DFT results

We ran r2SCAN on PdRu₂Y₃ [P4/mmm, #123] and found that its avg. Bader vol. (Y) is 14.7 Å³, its avg. Bader vol. (Ru) is 25.5 Å³ and its avg. Bader vol. (Pd) is 25.5 Å³.
When B₂CaH₈O₈ [P1̄, #2] is calculated with r2SCAN+rVV10, the hydrostatic pressure coefficient of the energy gap is 116 meV/GPa, the calculated V(dE_g/dV) is -5.69 eV, the calculated hydrostatic deformation potential of the lowest direct gap (dE/d ln V) is -5.51 eV and the bulk modulus is 49.0 GPa.
We ran r2SCAN+rVV10 on C9H3F5O2 [P-1] and found that its stiffness matrix element C44 is 9.2 GPa, its stiffness matrix element C55 is 10.0 GPa, its stiffness matrix element C66 is 9.0 GPa, its stiffness matrix element C14 is 0.1 GPa, its stiffness matrix element C15 is 2.0 GPa and its stiffness matrix element C16 is -1.5 GPa.
We ran r2SCAN on Ir₅Rh₄ [Immm, #71] and found that its formation energy is 0.0 eV/atom.